Within PBEsol + transition-state theory with r2SCAN vibrations, Al3Nb [I4/mmm] (0.2 at.% excess Nb, D022 structure) (remark: the same calculation in r2SCAN missed its lab check on diffusion in compounds; leaves out a mechanism that could be faster; a lower path may exist) is found to have an activation energy for net-transport (non-tracer) diffusion of Al in the basal plane at 300 °C of 2.44 eV, a base-10 logarithm of the in-plane (basal) diffusion coefficient of Al for net transport rather than tracer motion, in cm²/s, at 100 °C of -34.8, a base-10 logarithm of the in-plane (basal) diffusion coefficient of Al for net transport rather than tracer motion, in cm²/s, at 300 °C of -23.3 and a base-10 logarithm of the in-plane (basal) diffusion coefficient of Al for net transport rather than tracer motion, in cm²/s, at 400 °C of -20.1.
Ni5Al3 [Cmmm] (0.2 at.% excess Ni, with the a axis shorter than b) was studied in PBEsol + transition-state theory with r2SCAN vibrations (remark: the same calculation in r2SCAN missed its lab check on diffusion in compounds; a lower path may exist; a lower form of the defect may exist), where its -d ln D/d(1/k_BT) at 300 °C, D being the net-transport (not tracer) diffusivity of Al along a equals 3.41 eV, its base-10 logarithm of the net-transport diffusion coefficient of aluminum along [100], as distinct from its tracer value, in cm²/s at 100 °C equals -48.2, its base-10 logarithm of the net-transport diffusion coefficient of aluminum along [100], as distinct from its tracer value, in cm²/s at 300 °C equals -32.3 and its base-10 logarithm of the net-transport diffusion coefficient of aluminum along [100], as distinct from its tracer value, in cm²/s at 400 °C equals -27.8.
Within r2SCAN + transition-state theory with r2SCAN vibrations, Os2Al3 [I4/mmm] (0.2 at.% excess Al) (remark: this method missed its lab check on diffusion in compounds; uses lower magnetic states in which it wasn't relaxed; a lower path may exist) is found to have an activation energy for net-transport (non-tracer) diffusion of Al in the basal plane at 300 °C of 3.03 eV, a base-10 logarithm of the in-plane (basal) diffusion coefficient of Al for net transport rather than tracer motion, in cm²/s, at 100 °C of -47.8, a base-10 logarithm of the in-plane (basal) diffusion coefficient of Al for net transport rather than tracer motion, in cm²/s, at 300 °C of -33.5, a base-10 logarithm of the in-plane (basal) diffusion coefficient of Al for net transport rather than tracer motion, in cm²/s, at 400 °C of -29.6, a D_0,⟂c(Al), net-transport diffusion coefficient, not tracer of 1e-07 cm²/s and an activation volume for net-transport (non-tracer) diffusion of Al in the basal plane of 0.75 atomic volumes.
Within RPBE + transition-state theory with r2SCAN vibrations, Al2Ti [Cmmm] (0.2 atomic percent excess aluminum, in the setting with a shorter than b) (remark: the same calculation in r2SCAN missed its lab check on diffusion in compounds; a lower path may exist) is found to have an Arrhenius activation energy of the c-axis mass-transport diffusion coefficient of Al (not the tracer coefficient) at 300 °C of 2.92 eV, a lg D of Al parallel to c at 100 °C, mass-transport diffusivity rather than tracer diffusivity, D in cm² s⁻¹ of -40.0, a lg D of Al parallel to c at 300 °C, mass-transport diffusivity rather than tracer diffusivity, D in cm² s⁻¹ of -26.2 and a lg D of Al parallel to c at 400 °C, mass-transport diffusivity rather than tracer diffusivity, D in cm² s⁻¹ of -22.4.
Al3Y [P63/mmc] (off-stoichiometric, +0.2 at.% Al) was studied in r2SCAN + transition-state theory with r2SCAN vibrations (remark: this method missed its lab check on diffusion in compounds; a lower path may exist), where its activation energy for net-transport (non-tracer) diffusion of Al in the basal plane at 300 °C equals 3.07 eV, its base-10 logarithm of the in-plane (basal) diffusion coefficient of Al for net transport rather than tracer motion, in cm²/s, at 100 °C equals -41.3, its base-10 logarithm of the in-plane (basal) diffusion coefficient of Al for net transport rather than tracer motion, in cm²/s, at 300 °C equals -26.8, its base-10 logarithm of the in-plane (basal) diffusion coefficient of Al for net transport rather than tracer motion, in cm²/s, at 400 °C equals -22.8, its D_0,⟂c(Al), net-transport diffusion coefficient, not tracer equals 2 cm²/s and its activation volume for net-transport (non-tracer) diffusion of Al in the basal plane equals 0.33 atomic volumes.
Within PBEsol + transition-state theory with r2SCAN vibrations, Al5Mo [R-3c] (off-stoichiometric, +0.2 at.% Al) (remark: the same calculation in r2SCAN missed its lab check on diffusion in compounds; a lower path may exist) is found to have an activation energy for net-transport (non-tracer) diffusion of Al in the basal plane at 300 °C of 1.53 eV, a base-10 logarithm of the in-plane (basal) diffusion coefficient of Al for net transport rather than tracer motion, in cm²/s, at 100 °C of -22.0, a base-10 logarithm of the in-plane (basal) diffusion coefficient of Al for net transport rather than tracer motion, in cm²/s, at 300 °C of -14.8 and a base-10 logarithm of the in-plane (basal) diffusion coefficient of Al for net transport rather than tracer motion, in cm²/s, at 400 °C of -12.8.
Al3Ni [Pnma] (stoichiometric crystal) was studied in r2SCAN + transition-state theory with r2SCAN vibrations (remark: this method missed its lab check on diffusion in compounds; leaves out a mechanism that could be faster; a lower path may exist), where its local Arrhenius slope at 300 °C, as an activation energy, of the net-transport (not tracer) diffusivity of Al in the b direction equals 2.08 eV, its log10 D_Al (cm²/s) at 100 °C, ∥ b, net transport, not tracer equals -29.5, its log10 D_Al (cm²/s) at 300 °C, ∥ b, net transport, not tracer equals -19.7, its log10 D_Al (cm²/s) at 400 °C, ∥ b, net transport, not tracer equals -17.0, its Arrhenius prefactor for net Al transport diffusivity (not tracer diffusivity) along b equals 0.04 cm²/s and its activation volume for net-transport (non-tracer) diffusion of Al along the b axis equals 1.12 atomic volumes.
Within r2SCAN + transition-state theory with r2SCAN vibrations, AuAl [P21/m] (Au-rich by 0.2 at.%, β = 92°) (remark: this method missed its lab check on diffusion in compounds; a lower path may exist) is found to have a local Arrhenius slope at 300 °C, as an activation energy, of the net-transport (not tracer) diffusivity of Al in the b direction of 0.93 eV, a log10 D_Al (cm²/s) at 100 °C, ∥ b, net transport, not tracer of -15.5, a log10 D_Al (cm²/s) at 300 °C, ∥ b, net transport, not tracer of -11.2, a log10 D_Al (cm²/s) at 400 °C, ∥ b, net transport, not tracer of -10.0, an Arrhenius prefactor for net Al transport diffusivity (not tracer diffusivity) along b of 0.001 cm²/s and an activation volume for net-transport (non-tracer) diffusion of Al along the b axis of 0.71 atomic volumes.